First-principles data

| Formula | Space group | Method | Remark | Result |
|---|---|---|---|---|
| thallium arsenic selenide (Tl3AsSe3) | R3m | r2SCAN+rVV10 | - | maximum eigenvalue of the hole effective-mass tensor 1.23 mₑ; energy separation between the highest and second-highest valence bands at the VBM k-point 0.00 eV; smallest vertical gap to the next band up among states near the conduction band edge 0.95 eV; minimum energy spacing between the highest and second-highest valence bands near the band edge 0.00 eV |
| Na2BaSbH | P4/mmm | r2SCAN+rVV10 | - | maximum eigenvalue of the hole effective-mass tensor 2.72 mₑ; energy separation between the highest and second-highest valence bands at the VBM k-point 0.00 eV; smallest vertical gap to the next band up among states near the conduction band edge 0.00 eV; minimum energy spacing between the highest and second-highest valence bands near the band edge 0.00 eV; abs(Ec↑ − Ec↓) 0.00 eV; energy separation between the VBM and the opposite-spin valence band edge 0.00 eV |
| NbNBr2 | Imm2 | r2SCAN+rVV10 | - | maximum eigenvalue of the hole effective-mass tensor 15.07 mₑ; energy separation between the highest and second-highest valence bands at the VBM k-point 1.40 eV; smallest vertical gap to the next band up among states near the conduction band edge 2.41 eV; minimum energy spacing between the highest and second-highest valence bands near the band edge 1.16 eV; minimum in-plane me* 0.43 mₑ; intralayer anisotropy factor of me* (largest/smallest) 10.1 |
| K3Sb | P63/mmc | r2SCAN+rVV10 | - | maximum eigenvalue of the hole effective-mass tensor 5.99 mₑ; energy separation between the highest and second-highest valence bands at the VBM k-point 0.00 eV; smallest vertical gap to the next band up among states near the conduction band edge 1.94 eV; minimum energy spacing between the highest and second-highest valence bands near the band edge 0.00 eV; max(⟨me*⟩, ⟨mh*⟩) 4.24 mₑ; contrast in directionality between electrons and holes 1.7 |
| RbICl4 | C2/c | r2SCAN+rVV10 | - | maximum eigenvalue of the hole effective-mass tensor 4.65 mₑ; energy separation between the highest and second-highest valence bands at the VBM k-point 0.32 eV; smallest vertical gap to the next band up among states near the conduction band edge 0.02 eV; minimum energy spacing between the highest and second-highest valence bands near the band edge 0.04 eV; abs(Ec↑ − Ec↓) 0.00 eV; energy separation between the VBM and the opposite-spin valence band edge 0.00 eV |
| Lu2Br2Cl | C2/m | a calculation of effective masses (r2SCAN on HSE06+D3's structure, without spin-orbit coupling) | or more | maximum eigenvalue of the hole effective-mass tensor 50 mₑ |
| strontium tetraborate (SrB4O7) | Pmn2_1 | r²SCAN | - | maximum eigenvalue of the hole effective-mass tensor 11.62 mₑ; energy separation between the highest and second-highest valence bands at the VBM k-point 0.10 eV; smallest vertical gap to the next band up among states near the conduction band edge 0.27 eV; minimum energy spacing between the highest and second-highest valence bands near the band edge 0.00 eV; abs(Ec↑ − Ec↓) 0.00 eV; energy separation between the VBM and the opposite-spin valence band edge 0.00 eV |
| GaSi2P | R3m | r²SCAN | - | maximum eigenvalue of the hole effective-mass tensor 0.84 mₑ; energy separation between the highest and second-highest valence bands at the VBM k-point 0.00 eV; smallest vertical gap to the next band up among states near the conduction band edge 0.16 eV; minimum energy spacing between the highest and second-highest valence bands near the band edge 0.00 eV; abs(Ec↑ − Ec↓) 0.00 eV; energy separation between the VBM and the opposite-spin valence band edge 0.00 eV |
| Sb2(AsO4)(PO4) | P2_1/m | r²SCAN | - | maximum eigenvalue of the hole effective-mass tensor 21.62 mₑ; energy separation between the highest and second-highest valence bands at the VBM k-point 0.02 eV; smallest vertical gap to the next band up among states near the conduction band edge 0.00 eV; minimum energy spacing between the highest and second-highest valence bands near the band edge 0.00 eV; abs(Ec↑ − Ec↓) 0.00 eV; energy separation between the VBM and the opposite-spin valence band edge 0.00 eV |
| MgSb2Se4 | Fd-3m | r2SCAN+rVV10 | - | maximum eigenvalue of the hole effective-mass tensor 0.65 mₑ; energy separation between the highest and second-highest valence bands at the VBM k-point 0.00 eV; smallest vertical gap to the next band up among states near the conduction band edge 0.23 eV; minimum energy spacing between the highest and second-highest valence bands near the band edge 0.00 eV; max(⟨me*⟩, ⟨mh*⟩) 0.65 mₑ |
| Li2CdGeO4 | I-4 | r²SCAN | - | maximum eigenvalue of the hole effective-mass tensor 46.41 mₑ; energy separation between the highest and second-highest valence bands at the VBM k-point 0.27 eV; smallest vertical gap to the next band up among states near the conduction band edge 3.71 eV; minimum energy spacing between the highest and second-highest valence bands near the band edge 0.00 eV |
| LiMnN | P4/nmm | r²SCAN | or more | maximum eigenvalue of the hole effective-mass tensor 50 mₑ |